Simulation summary

When BaAl2TiO6 [R-3] (R-3 order with 33% unlike pairs) is calculated with DFT-HSE06, the V/N is 13.7 A^3/atom.
We ran PBEsol+DMFT on RuGaCl6 [R-3] ((0001) plane strained biaxially by -3%) and found that its calculated band-gap energy is 0.35 eV.
When CsNa2Bi [Pmmn] (same cell size and shape as RbNa2Bi) is calculated with DFT-PBEsol, the incompressibility is 14 GPa.
When BaCu2O2 [I41/amd] (-1.5% biaxial strain in the (110) plane) is calculated with DFT-PBEsol, the calculated smallest direct gap is 1.119 eV.